Computed values

With TM, we obtain for MgHgSe2 (I-42d) (+2% uniaxial strain along [001]) an energy relative to the unstrained cell of 0.745 meV/atom and a uniaxial stress, positive in tension of 0.453 GPa.
With EAM (force field), we obtain for gamma-TiCu (P4/nmm) (under biaxial strain of -2.4% in the (100) plane) an energy relative to the unstrained cell of 1.797 meV/atom and a mean in-plane stress, positive in tension of -0.759 GPa.
Calculations on rhombohedral magnesium zirconium nitride (MgZrN2) (R-3m) (under biaxial strain of +2% in the (0001) plane) with MACE-MPA-0+D3(BJ) (machine-learned potential) yield an energy relative to the unstrained cell of 13.02 meV/atom and a mean in-plane stress, positive in tension of 8.934 GPa.
With PBEsol, we obtain for MgZnTe2 (Pmc21) (-1.2% biaxial strain in the (100) plane) an energy relative to the unstrained cell of 1.973 meV/atom and a mean in-plane stress, positive in tension of -0.853 GPa.